formula; system; theory; remark; result
gaseous SbCl2(NEtMe); name: dichloro(ethylmethylamido)antimony; binary-encounter-Bethe (BEB) theory on G0W0 levels//ωB97X-D3(BJ); not checked against measurements; "electron-impact total ionization cross section (TICS) at 10 eV 0.140 Å²; electron-impact total ionization cross section (TICS) at 12 eV 0.899 Å²; electron-impact total ionization cross section (TICS) at 15 eV 3.60 Å²; electron-impact total ionization cross section (TICS) at 20 eV 8.91 Å²; electron-impact total ionization cross section (TICS) at 30 eV 16.2 Å²; electron-impact total ionization cross section (TICS) at 50 eV 21.7 Å²"
gaseous Sb(SH); name: (sulfanyl)antimony; binary-encounter-Bethe (BEB) theory on G0W0 levels//ωB97X-D3(BJ); not checked against measurements; "electron-impact total ionization cross section (TICS) at 10 eV 0.563 Å²; electron-impact total ionization cross section (TICS) at 12 eV 1.66 Å²; electron-impact total ionization cross section (TICS) at 15 eV 3.41 Å²; electron-impact total ionization cross section (TICS) at 20 eV 5.84 Å²; electron-impact total ionization cross section (TICS) at 30 eV 8.52 Å²; electron-impact total ionization cross section (TICS) at 50 eV 9.78 Å²"
gaseous Cu(NH2)2; name: diamidocopper; binary-encounter-Bethe (BEB) theory on Hartree-Fock orbitals with an ωB97M-V threshold; "not checked against measurements; its ionization threshold is unsure"; "electron-impact total ionization cross section (TICS) at 10 eV 0.157 Å²; electron-impact total ionization cross section (TICS) at 12 eV 0.606 Å²; electron-impact total ionization cross section (TICS) at 15 eV 1.41 Å²; electron-impact total ionization cross section (TICS) at 20 eV 2.93 Å²"
gaseous FeI(CO); name: carbonyliodoiron; binary-encounter-Bethe (BEB) theory on Hartree-Fock orbitals with an ωB97M-V threshold; not checked against measurements; "electron-impact total ionization cross section (TICS) at 10 eV 0.252 Å²; electron-impact total ionization cross section (TICS) at 12 eV 1.23 Å²"
gaseous ZrCl3(NiPr2); name: trichloro(diisopropylamido)zirconium; binary-encounter-Bethe (BEB) theory on Hartree-Fock orbitals with an ωB97M-V threshold; not checked against measurements; "electron-impact total ionization cross section (TICS) at 10 eV 0.171 Å²; electron-impact total ionization cross section (TICS) at 12 eV 0.470 Å²; electron-impact total ionization cross section (TICS) at 15 eV 2.71 Å²; electron-impact total ionization cross section (TICS) at 20 eV 9.46 Å²; electron-impact total ionization cross section (TICS) at 30 eV 19.2 Å²; electron-impact total ionization cross section (TICS) at 50 eV 27.5 Å²"
gaseous NiMe2; name: dimethylnickel; binary-encounter-Bethe (BEB) theory on G0W0 levels//ωB97X-D3(BJ); "not checked against measurements; a ground state's spin is unsure"; "electron-impact total ionization cross section (TICS) at 10 eV 0.110 Å²; electron-impact total ionization cross section (TICS) at 12 eV 0.496 Å²; electron-impact total ionization cross section (TICS) at 15 eV 1.52 Å²; electron-impact total ionization cross section (TICS) at 20 eV 3.46 Å²; electron-impact total ionization cross section (TICS) at 30 eV 6.30 Å²; electron-impact total ionization cross section (TICS) at 50 eV 8.86 Å²"
gaseous BCl2(NEtMe); name: dichloro(ethylmethylamino)borane; binary-encounter-Bethe (BEB) theory on G0W0 levels//ωB97X-D3(BJ); not checked against measurements; "electron-impact total ionization cross section (TICS) at 10 eV 0.0240 Å²; electron-impact total ionization cross section (TICS) at 12 eV 0.388 Å²; electron-impact total ionization cross section (TICS) at 15 eV 2.27 Å²; electron-impact total ionization cross section (TICS) at 20 eV 6.71 Å²; electron-impact total ionization cross section (TICS) at 30 eV 13.1 Å²; electron-impact total ionization cross section (TICS) at 50 eV 18.4 Å²"
gaseous MoCl3(OtBu); name: (tert-butoxo)trichloromolybdenum; binary-encounter-Bethe (BEB) theory on G0W0 levels//ωB97X-D3(BJ); not checked against measurements; "electron-impact total ionization cross section (TICS) at 10 eV 0.211 Å²; electron-impact total ionization cross section (TICS) at 12 eV 0.704 Å²; electron-impact total ionization cross section (TICS) at 15 eV 3.72 Å²; electron-impact total ionization cross section (TICS) at 20 eV 10.2 Å²; electron-impact total ionization cross section (TICS) at 30 eV 19.3 Å²; electron-impact total ionization cross section (TICS) at 50 eV 26.5 Å²"
gaseous BMe3(OMe2); name: (dimethyl ether)trimethylboron; binary-encounter-Bethe (BEB) theory on Hartree-Fock orbitals with an ωB97M-V threshold; not checked against measurements; "electron-impact total ionization cross section (TICS) at 10 eV 0.0697 Å²; electron-impact total ionization cross section (TICS) at 12 eV 0.636 Å²; electron-impact total ionization cross section (TICS) at 15 eV 2.03 Å²; electron-impact total ionization cross section (TICS) at 20 eV 6.05 Å²; electron-impact total ionization cross section (TICS) at 30 eV 12.2 Å²; electron-impact total ionization cross section (TICS) at 50 eV 17.3 Å²"
gaseous Zr(vinyl)(OMe)3; name: trimethoxo(vinyl)zirconium; binary-encounter-Bethe (BEB) theory on G0W0 levels//ωB97X-D3(BJ); not checked against measurements; "electron-impact total ionization cross section (TICS) at 10 eV 0.186 Å²; electron-impact total ionization cross section (TICS) at 12 eV 1.43 Å²; electron-impact total ionization cross section (TICS) at 15 eV 3.89 Å²; electron-impact total ionization cross section (TICS) at 20 eV 9.28 Å²; electron-impact total ionization cross section (TICS) at 30 eV 16.9 Å²; electron-impact total ionization cross section (TICS) at 50 eV 23.5 Å²"
gaseous ZnEt2(NMe3); name: diethyl(trimethylamine)zinc; binary-encounter-Bethe (BEB) theory on G0W0 levels//ωB97X-D3(BJ); not checked against measurements; "electron-impact total ionization cross section (TICS) at 10 eV 0.560 Å²; electron-impact total ionization cross section (TICS) at 12 eV 1.41 Å²; electron-impact total ionization cross section (TICS) at 15 eV 4.05 Å²; electron-impact total ionization cross section (TICS) at 20 eV 9.82 Å²; electron-impact total ionization cross section (TICS) at 30 eV 18.4 Å²; electron-impact total ionization cross section (TICS) at 50 eV 25.6 Å²"